We ran r2SCAN+rVV10 on the reaction O-SnI3* + H2O → O-SnI2(OH)* + HI (co-reactant's ligand exchange; following O-H* + SnI4 → O-SnI3* + HI; the grafted Sn is bonded to one O and one OH of the surface) on hydroxylated rutile SnO2(110), with 4.7 terminal OH and 4.7 bridging OH per nm² (1.29 nm² cell) (remark: sensitive to the slab's thickness; the saddle may be that of another motion) and found that its saddle-point distance R(H···I) of the bond formed in the reaction is 1.62 angstrom, its saddle-point distance R(Sn···O) of the bond formed in the reaction is 1.97 angstrom, its TS bond length of the scissile O-H bond is 3.24 angstrom and its TS bond length of the scissile Sn-I bond is 5.19 angstrom.